First-principles data

PBEsol predicts that HfGeO4 (C2221) has a bulk modulus of 79 GPa. As measured, HfGeO4 (I41/a) has a bulk modulus of 242 GPa. PBEsol predicts that SrAl$_2$P$_2$ (P6$_3$/mmc) has a bulk modulus of 68 GPa. PET-OMAD-S (machine-learned potential) predicts that ordered In$_{0.8}$Al$_{0.2}$As (R3m) has a bulk modulus of 55 GPa. PET-OMat-S+D3(BJ) (machine-learned potential) predicts that In2Ga2Te5Se (Cm) has a bulk modulus of 28 GPa.